Simulation summary

formula, space group, functional, magnetization M [μB per atom]
rhombohedral InSnI₃, No. 148, r²SCAN+rVV10, 0.00